{"formula": "Al₂O₃ on arsenic-terminated (001) In₀.₅Ga₀.₅As", "case": "added O atom (bonded to 1 H at 0.96 Å and 2 Al at 1.84 to 2.05 Å; 0.7 Å into the amorphous Al2O3 from the interface) at an As dangling bond (backed by one Al, one Ga and one In) with added OH (charge -1; spin moment 1 μB; 0.1 Å into the In0.5Ga0.5As from the interface) in a stack", "xc": "PBEsol ΔSCF on HSE06 geometries", "remark": "atoms' shifts narrowly missed their lab check; one small model of the interface; the alloy is an ordered stand-in; the passivant doesn't stay bonded at the defect; the defect has rebonded away from its first site", "O 1s initial-state shift with respect to the average binding energy in the interior of the amorphous Al₂O₃ without the defect [eV]": -0.17, "screening contribution to the O 1s binding-energy shift with respect to the average inside the a-Al₂O₃ without the defect [eV]": -0.23}
{"formula": "BiSbTe₃", "sg": "P2/m", "case": "Ge incorporated on the Bi sublattice (Ge_Bi), atomically ordered alloy", "xc": "HSE06 hybrid DFT", "remark": "this method missed its lab check", "upper limit of the stable charge-state range [e]": 0.00, "lowest thermodynamically stable charge state [e]": -1}
{"formula": "C_O defect near the interface between amorphous SiO₂ and the amorphous InGaZnO₄ beneath it", "case": "a-InGaZnO₄ side of interface 1, d = 1.7 Å", "xc": "HISS", "remark": "one site in one model; one charge is only metastable; includes a wider rearrangement of the stack; an unsure charge correction; the same calculation in HSE06 missed its lab check", "+4/+3 CTL referenced to the VBM of amorphous InGaZnO₄ [eV]": 4.71}
{"formula": "elementary step AlHI₂* → AlI₂* + H* on D0₂₃-type ZrAl₃(110) with Al termination", "xc": "rev-vdW-DF2", "remark": "this method missed its lab check", "forward activation barrier from the adsorbed reactant [eV]": 0.31, "apparent activation energy relative to the gas-phase reactant [eV]": -2.26}
{"formula": "wurtzite gallium nitride", "sg": "P6₃mc", "case": "N–Fe defect pair (Nᵢ–Fe_Ga), charge 0, spin 2, about Cs symmetry, nucleus: Ga with 4 N at 1.94 to 1.96 Å, 3.16 Å from the atom with the most spin, mean of 2 alike", "xc": "r²SCAN on HSE06 geometries", "remark": "the isotropic part lacks core polarization; in a test radical the isotropic part was over 25% off the all-electron value", "Fermi contact term for ⁶⁹Ga [MHz]": 10.2, "⁶⁹Ga anisotropic hyperfine parameter b (A∥ = a + 2b) [MHz]": 1.02}
{"formula": "thermal ALD of CoSi2 on Si-terminated CoSi2(111) from CoCp(CO)2, then SiH4, then H2", "case": "doses: 10 Pa for 2 s then 100 Pa for 10 s then 100 Pa for 10 s, with 5 s purges", "xc": "a mean-field microkinetic model on optB88-vdW//rev-vdW-DF2 (worse than guessing on published processes)", "remark": "this model missed its lab check; growth from the precursor alone may be false; the model has no sink for the precursor's carbon, so any that stays limits growth; self-limited growth", "net Co atom uptake per ALD cycle at 400 °C [atoms/nm²]": 3.6, "net Si atom uptake per ALD cycle at 400 °C [atoms/nm²]": 7.2}
{"formula": "gas-phase dissociative electron attachment e⁻ + SnMe3(GeH3) → SnMe3 + GeH3⁻", "xc": "CCSD(T)//ωB97X-D3(BJ)", "remark": "not checked against measurements", "reaction threshold energy from thermochemistry at 0 K [eV]": 1.22}
{"formula": "AlH3(N(CH3)3) adsorbed on Al/Sc-terminated Al3Sc(111) precovered with 5.2 I per nm²", "case": "slab cell with a surface area of 1.16 nm²", "xc": "optB88-vdW//rev-vdW-DF2", "remark": "the same calculation in rev-vdW-DF2 missed its lab check on clean surfaces; the layer rearranges into a higher form than its reference, and a lower one may exist", "adsorption energy, with more negative values meaning stronger binding [eV]": -1.19}
{"formula": "In₂O₃ glass", "case": "one He atom, site of lowest insertion energy in one supercell, nearest atom of the unperturbed glass 2.41 Å from its center, tightest contact He–O 2.50 Å, thermal motion neglected", "xc": "r²SCAN+rVV10", "remark": "a learned potential made the glass", "net Bader charge of the helium atom [e]": -0.03, "max. glass-atom displacement [Å]": 0.09, "strain energy stored in the glass [eV]": 0.02}
{"formula": "initially bare hexagonal La2O3(0001), after replacing 3.3 O per nm² by 2 F each", "case": "removal of one surface atom as LaF3(g), 1.20 nm² cell", "xc": "r²SCAN+rVV10", "remark": "not checked against measurements; a rebuilt layer, which a real surface needn't reach; an upper bound", "energy required for removal at the least strongly held site found, any ligands being taken from the surface [eV]": 7.75}
{"formula": "Si", "sg": "Fd-3m", "case": "Hf on Si's site at the 30° Shockley partial, Burgers vector 1/6⟨112⟩, line along ⟨110⟩, glide plane (111), core structure: glide set, with its core atoms paired along the line, one defect per 15.4 Å of line", "xc": "r2SCAN meta-GGA", "remark": "this method missed its lab check", "binding energy to the dislocation (positive = attractive) at a Fermi level 0.14 eV above the VBM [eV]": 1.12, "binding energy to the dislocation (positive = attractive) at a Fermi level 0.73 eV above the VBM [eV]": 1.12}
{"formula": "amorphous Al₂O₃ with 7.2 OH groups/nm²", "case": "C atom (bonded to 3 H and C; 2.3 Å above the adsorbate-free surface's top heavy atom) of intact adsorbed Hf(NEtMe)4, θ = 0.45 nm⁻²", "xc": "r²SCAN on r²SCAN+rVV10 geometries", "remark": "one small patch, and a learned potential made the glass; the surface is metastable, as it has a lower form; at best metastable, as a reacted form is lower", "ground-state Bader charge of C [e]": -0.04, "Bader charge of C with the core hole (hole charge included) [e]": -1.13, "increase in the adsorbate's Bader electron population with the core hole (an overestimate of the charge transfer)": 0.06}
{"formula": "free-standing (011)-oriented film of polar orthorhombic HfO₂ (Pmn21, 5 cation layers thick)", "case": "hkl in the 3.4 × 5.1 × 3.8 Å cell setting, NH-for-O substitution at 2 per 43 Å² on each face", "xc": "r²SCAN+rVV10", "remark": "not checked against measurements; it may have no barrier to the lower form; only metastable", "percent change in the distance between cation planes 1 and 2 with respect to the bulk (counting from the positively polarized surface) [%]": -1.5, "percent change in the distance between cation planes 2 and 3 with respect to the bulk (counting from the positively polarized surface) [%]": 0.0, "percent change in the distance between cation planes 3 and 4 with respect to the bulk (counting from the positively polarized surface) [%]": -0.4, "percent change in the distance between cation planes 4 and 5 with respect to the bulk (counting from the positively polarized surface) [%]": -1.8}
{"formula": "second transition state in the aqueous cleavage of the Si-H bond of SiH(GeH3)(OH)-H (a cluster model of SiGe) by water", "case": "3 further explicit waters, in pure water, associative path; at this point: Si-H breaks and H transfer", "xc": "B3LYP-D4/C-PCM", "Si–H distance to the leaving group [Å]": 1.716, "imaginary-mode frequency ν_i (magnitude) [cm-1]": 1001}
{"formula": "In-Zn-O in the amorphous phase (In:Zn at. ratio 1:3)", "case": "Zn atom (bonded to 4 O; 3.05 Å from the defect) at interstitial H (charge -1; as H on metal; nearest metals Zn at 1.6 Å, In at 1.9 Å, Zn at 2.7 Å, Zn at 3.0 Å and Zn at 3.1 Å)", "xc": "r2SCAN meta-GGA", "remark": "not checked against measurements; a learned potential made the glass; usually not the lowest form at this charge; without the cell's charged background, about 0.2 eV higher per unit of positive charge; with the core hole its sign may differ", "Zn 1s XPS binding energy shift (initial-state approximation) referenced to the mean of all Zn sites in the defect-free film [eV]": 0.13, "defect-induced initial-state shift in the Zn 1s binding energy of the same atom [eV]": -0.15}
{"formula": "a-In-Al-Zn-O (In:Al:Zn = 3:1:2) containing an H_i defect", "case": "averaged across sites", "xc": "HISS", "remark": "a learned potential made the glass; not checked against measurements; some of its traps are shallow in r2SCAN, and may ionise in a larger cell", "E_CBM - E(-1/+1) [eV]": -0.33, "E_CBM − ε(+1/-1), with any energy-lowering hop made in each charge state [eV]": -0.34}
{"formula": "SiH3Cl adsorbed on Si-terminated TaSi2(10-12) precovered with 7.9 CH3 per nm²", "case": "1.53 nm² cell", "xc": "RPBE//rev-vdW-DF2", "remark": "the same calculation in rev-vdW-DF2 missed its lab check on clean surfaces; the surface itself rearranges; an adsorbed state may be short-lived; it may split as it lands; the layer has a lower arrangement that the search missed", "adsorption energy, with more negative values meaning stronger binding [eV]": 0.89, "change in adsorption energy relative to the clean surface (positive = weaker binding) [eV]": 1.08}
{"formula": "amorphous SiOCN with 11% H (modelled as Si40O40N18C10H14)", "case": "reaction Si-C + H2S → Si-SH + H-C of one molecule with one Si-C bond, lowest found in a search over such bonds", "xc": "r²SCAN+rVV10", "remark": "this method missed its lab check on reaction energies; the glass is a bond-switching model; includes a lasting rearrangement of the glass", "net reaction energy E_rxn (reference: molecule in vacuum and empty glass matrix, negative values favorable) [eV]": -2.49}
{"formula": "clean In₀.₅Ga₀.₅As(110) surface", "case": "etch step *Ga + *AsH2 + HCl(g) → *Ga-Cl + AsH3(g) (HCl turning AsH2 into AsH3, with its Cl going to Ga; once the site has reacted with 2 HCl), A_cell = 1.46 nm²", "xc": "RPBE//r²SCAN+rVV10", "remark": "not checked against measurements; a barrierless path may exist; a lower path may exist; the alloy is an ordered stand-in", "intrinsic activation barrier (referenced to the adsorbed reactants) [eV]": 0.58, "energy of the transition state with respect to the infinitely separated reactants [eV]": 0.52, "reverse barrier from the adsorbed products [eV]": 0.37}
{"formula": "encounter complex in the gas-phase protolytic reaction of Ta(OH)Br₄ with H₂O yielding Ta(OH)₂Br₃ and HBr", "case": "spin multiplicity 1", "xc": "PW6B95-D3(BJ)//ωB97X-D3(BJ)", "remark": "not checked against measurements", "H − H(separated reactants) at 298 K [kJ/mol]": -73.0}
{"formula": "wurtzite BeO", "sg": "P63mc", "case": "interstitial S, in the lowest form on its migration path", "xc": "r2SCAN meta-GGA", "remark": "not checked against measurements", "lowest principal elastic dipole moment at charge -2 and E_F = E_v (positive sign: defect expands the lattice) [eV]": 41.4, "elastic dipole tensor, middle principal component, q = -2, E_F at VBM, positive if the defect expands the lattice [eV]": 42.4, "largest principal value of the elastic dipole tensor in charge state -2 with the Fermi level at the VBM (positive for lattice expansion) [eV]": 49.8}
{"formula": "amorphous mixed oxide of indium, gallium and zinc in the atomic proportions 5:1:6", "case": "O atom (bonded to 2 In and 2 Zn; 3.48 Å from the defect) at an O vacancy holding one H (charge -1; as H on metal; the missing O was bonded to 2 In and 2 Zn; nearest metals Zn at 1.8 Å, In at 1.9 Å, In at 1.9 Å, Zn at 2.5 Å and Zn at 3.1 Å)", "xc": "r2SCAN meta-GGA", "remark": "not checked against measurements; a learned potential made the glass; the structure isn't a minimum in HSE06; metals trap two of the electrons, and in HSE06 such forms are almost never as stable as charge +1; without the cell's charged background, about 0.2 eV higher per unit of positive charge; with the core hole its sign may differ", "O 1s XPS binding energy shift (initial-state approximation) referenced to the mean of all O sites in the defect-free film [eV]": -0.38, "defect-induced initial-state shift in the O 1s binding energy of the same atom [eV]": -0.12}
{"formula": "second intermediate in the aqueous cleavage of the Si-O bond of Si(NH2)(OH)2-OSiH3 (a cluster model of silicon oxynitride) by H2F3⁻", "case": "3 further explicit waters, etchant at 1 mol/L, associative path; at this point: adduct", "xc": "ωB97M-V/SMD//B3LYP-D4", "Si-O WBO (bond to leaving group)": 0.53, "intrinsic atomic orbital (IAO) charge on the Si center [e]": 1.87, "net atomic charge of the leaving O from IAO population analysis [e]": -1.02}
{"formula": "Ti_6 cluster adsorbed on Ag(111)", "case": "most stable structure located, not reacted with the substrate", "xc": "DFT (PBEsol)", "remark": "the same calculation in r2SCAN+rVV10 missed its lab check; rests on an intact structure that is metastable against reacting with the surface", "cluster binding energy per atom vs. separated adatoms on the surface (positive = bound) [eV]": 1.38, "dissociation energy for loss of one atom as an isolated adatom [eV]": 1.90, "formation energy per atom with respect to bulk metal [eV]": 1.36, "mean adsorption energy per atom relative to free atoms (positive = exothermic) [eV]": 4.46, "energy required to break up into separate 4- and 2-atom clusters on the surface [eV]": 2.00, "energy required to break up into separate 3- and 3-atom clusters on the surface [eV]": 1.83}
{"formula": "homogeneous gas reaction in which SiBr₄ and SiH₂I₂ swap ligands to yield SiBr₃I and SiH₂BrI", "xc": "PW6B95-D3(BJ)//ωB97X-D3(BJ)", "remark": "not checked against measurements", "activation enthalpy at 298 K relative to the separated reactants on the singlet surface [kJ/mol]": 156.5}
{"formula": "SiF on the (100) surface of iridium", "xc": "rev-vdW-DF2", "q_ads (Bader) [e]": 0.77, "ΔΦ upon adsorption (1 adsorbate per 1.19 nm²) [eV]": 0.17, "maximum harmonic vibrational wavenumber of the adsorbate [cm-1]": 879}
{"formula": "Ga vacancy near the interface between HfO₂ and GaN(0001)", "case": "1.6 Å into GaN from interface 2, N-polarity (0001̄) face of GaN touching HfO₂, 4 bonds to N", "xc": "r2SCAN meta-GGA", "remark": "one site in one model; includes a wider rearrangement of the stack; not converged with the cell's size; the same calculation in HSE06 missed its lab check", "effective electron correlation energy, U_eff, of the defect in charge state +2 [eV]": 0.59, "effective electron correlation energy, U_eff, of the defect in charge state +1 [eV]": 0.39, "effective electron correlation energy, U_eff, of the defect in charge state 0 [eV]": 0.50, "effective electron correlation energy, U_eff, of the defect in charge state -1 [eV]": 0.58, "effective electron correlation energy, U_eff, of the defect in charge state -2 [eV]": -1.33}
{"formula": "Ga-Y co-doped wurtzite AlN with 16.7% Ga and 16.7% Y on the cation sites", "case": "zero stress, one Al₃₂Ga₈Y₈N₄₈ SQS supercell, best unconstrained minimum-energy path found for switching 48 f.u.", "xc": "r²SCAN+rVV10", "remark": "not checked against measurements", "ferroelectric switching barrier [meV per formula unit]": 71.0}
{"formula": "clean (110) surface of copper", "case": "surface Cu atom (bonded to H and 7 Cu; 0.1 Å above the adsorbate-free surface's top heavy atom) beside the adsorbed product of the step SiH4 → SiH3* + H*, θ = 0.93 nm⁻²", "xc": "r²SCAN ΔSCF on r²SCAN+rVV10 geometries", "remark": "its lab check passed, but had no case like this; the product may have lower forms", "binding energy of the Cu 2p3/2 photoemission line (zero at the Fermi level, calibrated using one measured line) [eV]": 932.58, "Cu 2p3/2 relative binding energy (substrate line set to zero) [eV]": -0.22, "Cu 2p3/2 core-level shift excluding final-state screening, relative to the same line of the substrate [eV]": -0.32, "Cu 2p3/2 final-state shift vs. the substrate line [eV]": 0.10}
{"formula": "gas-phase dissociative ionization e⁻ + CoCp(CO)(NMe3) → Co(CO)(NMe3)⁺ + Cp + 2 e⁻", "xc": "PBE0-D3(BJ)//ωB97X-D3(BJ)", "remark": "not checked against measurements; the double hybrid and the other functionals disagree; a ground state's spin is unsure", "reaction threshold energy from thermochemistry at 0 K [eV]": 8.44}
{"formula": "bare monoclinic-phase ZrO₂ (1̄11) substrate", "case": "surface Zr atom (bonded to 6 O, and to O and C of the adsorbate; 0.9 Å below the adsorbate-free surface's top heavy atom) beside intact adsorbed CO2, θ = 0.75 nm⁻²", "xc": "HSE06 ΔSCF on r²SCAN+rVV10 geometries", "remark": "its lab check passed, but had no case like this; less sure for a transition metal in a compound", "Zr 3d5/2 relative binding energy (substrate line set to zero) [eV]": 0.27}
{"formula": "the product complex of the gas-phase ligand exchange InCl3 + SiH2I2 → InCl2I + SiH2ClI", "case": "singlet", "xc": "ωB97M-V//ωB97X-D3(BJ)", "remark": "not checked against measurements", "H − H(separated reactants) at 298 K [kJ/mol]": -81.3}